Computed values

Q: What does hybrid DFT (HSE06) give for hafnium incorporated on the gallium sublattice in zinc-blende gallium(III) phosphide in F-43m, no. 216 (charge +1) (remark: from a small supercell, whose images affect the defect strongly)?
A: The Hf self-force constant (same in all directions) is 15.5 eV/Å².

Q: What does hybrid DFT (HSE06) give for hafnium incorporated on the aluminum sublattice in cubic aluminum arsenide (charge +1)?
A: The Hf self-force constant (same in all directions) is 14.1 eV/Å².

Task: estimate the DFT-PBEsol result for Hf on Ga's site in ZnInGaO4 in R3m (ordered model, charge +1) (remark: its small supercell probably lowers the symmetry).
Answer: smallest eigenvalue of the on-site force-constant matrix of Hf 23.9 eV/Å², middle eigenvalue of the on-site force-constant matrix of Hf 33.4 eV/Å² and maximum principal value of the onsite force-constant tensor Φ_ii of the hafnium atom 33.4 eV/Å²

Task: estimate the DFT-PBEsol result for hafnium incorporated on the indium sublattice in zinc-blende indium(III) arsenide in F-43m, no. 216 (charge +1) (remark: the host's gap nearly or wholly closes in this functional).
Answer: Hf self-force constant (same in all directions) 12.4 eV/Å²

Task: estimate the DFT-PBEsol result for hafnium incorporated on the carbon sublattice in 4H-silicon carbide in P63mc, no. 186 (4H polytype, hexagonal (h) C site, neutral, Hf relaxed off the site, like an interstitial beside a vacancy) (remark: from a small supercell, whose images affect the defect strongly; rough, as it relaxed to another structure than r2SCAN's; that move may be an artifact of one k-point; rough, as its distortion may be an artifact of one k-point).
Answer: smallest eigenvalue of the on-site force-constant matrix of Hf 11.6 eV/Å², middle eigenvalue of the on-site force-constant matrix of Hf 25.5 eV/Å² and maximum principal value of the onsite force-constant tensor Φ_ii of the hafnium atom 36.6 eV/Å²

Task: estimate the hybrid DFT (HSE06) result for hafnium incorporated on the silicon sublattice in beta-silicon nitride (neutral) (remark: its small supercell probably lowers the symmetry).
Answer: smallest eigenvalue of the on-site force-constant matrix of Hf 29.0 eV/Å², middle eigenvalue of the on-site force-constant matrix of Hf 36.4 eV/Å² and maximum principal value of the onsite force-constant tensor Φ_ii of the hafnium atom 43.5 eV/Å²

Q: What does DFT-PBEsol give for Hf on Ge's site in zinc-blende GeSi in F-43m (ordered model, neutral, Hf relaxed off the site) (remark: from a small supercell, whose images affect the defect strongly)?
A: The smallest eigenvalue of the on-site force-constant matrix of Hf is 6.0 eV/Å², the middle eigenvalue of the on-site force-constant matrix of Hf is 15.7 eV/Å² and the maximum principal value of the onsite force-constant tensor Φ_ii of the hafnium atom is 15.7 eV/Å².